Calculated properties

* strontium calcium aluminum oxide (SrCaAl<sub>4</sub>O<sub>8</sub>) (F-43m): rigid-ion Morse (force field) polycrystalline shear modulus in the Voigt-Reuss-Hill approximation 17.42 GPa, Hill Young's modulus E<sub>H</sub> 50.57 GPa, stiffness matrix element C11 177.5 GPa, stiffness matrix element C12 171.5 GPa, stiffness matrix element C44 44.63 GPa, Voigt-Reuss-Hill Poisson ratio ν<sub>VRH</sub> 0.451
* AlGa<sub>2</sub>InSb<sub>2</sub>As<sub>2</sub> (Cm): DFT (LDA) polycrystalline shear modulus in the Voigt-Reuss-Hill approximation 34.11 GPa, Hill Young's modulus E<sub>H</sub> 86.09 GPa, Voigt-Reuss-Hill Poisson ratio ν<sub>VRH</sub> 0.262, empirical-model Hv 5.151 GPa, aggregate compressional wave velocity V<sub>P</sub> 4.458 km/s
* AlMo<sub>5</sub> intermetallic (Cmmm): SevenNet-l3i5 (machine-learned potential) polycrystalline shear modulus in the Voigt-Reuss-Hill approximation 57.07 GPa, Hill Young's modulus E<sub>H</sub> 158.7 GPa, Voigt-Reuss-Hill Poisson ratio ν<sub>VRH</sub> 0.390, aggregate compressional wave velocity V<sub>P</sub> 5.958 km/s, polycrystalline transverse sound velocity 2.526 km/s, θ<sub>D</sub> from elastic constants 339.7 K
* ZrSc<sub>7</sub>Bi<sub>4</sub> intermetallic (I-42m): PET-OMat-S (machine-learned potential) polycrystalline shear modulus in the Voigt-Reuss-Hill approximation 27.53 GPa, Hill Young's modulus E<sub>H</sub> 72.52 GPa, stiffness matrix element C11 122.4 GPa, stiffness matrix element C12 30.30 GPa, stiffness matrix element C13 37.03 GPa, stiffness matrix element C33 143.6 GPa
* WTa<sub>2</sub>GeSi<sub>5</sub> (C2): PET-OMat-S (machine-learned potential) polycrystalline shear modulus in the Voigt-Reuss-Hill approximation 127.6 GPa, Hill Young's modulus E<sub>H</sub> 311.5 GPa, Voigt-Reuss-Hill Poisson ratio ν<sub>VRH</sub> 0.221, aggregate compressional wave velocity V<sub>P</sub> 6.097 km/s, polycrystalline transverse sound velocity 3.651 km/s, θ<sub>D</sub> from elastic constants 491.8 K
* strontium lead fluoride (SrPbF<sub>6</sub>) (P312): DFT-PBEsol polycrystalline shear modulus in the Voigt-Reuss-Hill approximation 10.27 GPa, Hill Young's modulus E<sub>H</sub> 26.17 GPa, stiffness matrix element C11 21.57 GPa, stiffness matrix element C12 12.56 GPa, stiffness matrix element C13 19.96 GPa
* CaSr<sub>3</sub>Sb<sub>4</sub>N<sub>4</sub> (Cm): PET-OMAD-S (machine-learned potential) polycrystalline shear modulus in the Voigt-Reuss-Hill approximation 27.06 GPa, Hill Young's modulus E<sub>H</sub> 68.53 GPa, frequency of the highest optical mode at Γ in the computed cell 649.6 cm-1, ΔE<sub>mix</sub> vs. P21/m CaSbN and P21/m SrSbN 8.530 meV per atom, Voigt-Reuss-Hill Poisson ratio ν<sub>VRH</sub> 0.266, aggregate compressional wave velocity V<sub>P</sub> 4.046 km/s
* Ag<sub>3</sub>Bi intermetallic (Pmmn): MACE-MPA-0 (machine-learned potential) polycrystalline shear modulus in the Voigt-Reuss-Hill approximation 11.93 GPa, Hill Young's modulus E<sub>H</sub> 33.60 GPa, frequency of the highest optical mode at Γ in the computed cell 121.4 cm-1, Voigt-Reuss-Hill Poisson ratio ν<sub>VRH</sub> 0.409, aggregate compressional wave velocity V<sub>P</sub> 2.739 km/s, polycrystalline transverse sound velocity 1.076 km/s
* indium selenide (In<sub>2</sub>Se<sub>5</sub>) (I4/m): MACE-MPA-0 (machine-learned potential) polycrystalline shear modulus in the Voigt-Reuss-Hill approximation 11.67 GPa, Hill Young's modulus E<sub>H</sub> 26.97 GPa, stiffness matrix element C11 30.13 GPa, stiffness matrix element C12 -8.21 GPa, stiffness matrix element C13 8.36 GPa, stiffness matrix element C33 60.21 GPa
* SnZnAgNaS<sub>4</sub> (I-4): PET-OMat-S (machine-learned potential) polycrystalline shear modulus in the Voigt-Reuss-Hill approximation 12.78 GPa, Hill Young's modulus E<sub>H</sub> 34.97 GPa, frequency of the highest optical mode at Γ in the computed cell 321.3 cm-1, ΔE<sub>mix</sub> vs. I-42m Ag<sub>2</sub>ZnSnS<sub>4</sub> and I-42m Na<sub>2</sub>ZnSnS<sub>4</sub> -0.347 meV per atom, Voigt-Reuss-Hill Poisson ratio ν<sub>VRH</sub> 0.368
* Ba2CaAu (Amm2): MACE-MPA-0 (machine-learned potential) (remark: doubtful: it relaxed to a cell whose proportions differ from the given one's by over 8%) polycrystalline shear modulus in the Voigt-Reuss-Hill approximation 6.94 GPa, Hill Young's modulus E<sub>H</sub> 18.21 GPa, Voigt-Reuss-Hill Poisson ratio ν<sub>VRH</sub> 0.312, aggregate compressional wave velocity V<sub>P</sub> 2.294 km/s, polycrystalline transverse sound velocity 1.199 km/s, θ<sub>D</sub> from elastic constants 113.1 K
* LaYGa<sub>2</sub>In<sub>2</sub> intermetallic (P-3m1): PET-OMAD-S (machine-learned potential) polycrystalline shear modulus in the Voigt-Reuss-Hill approximation 31.43 GPa, Hill Young's modulus E<sub>H</sub> 79.83 GPa, stiffness matrix element C11 121.0 GPa, stiffness matrix element C12 38.04 GPa, stiffness matrix element C13 47.90 GPa, stiffness matrix element C33 53.93 GPa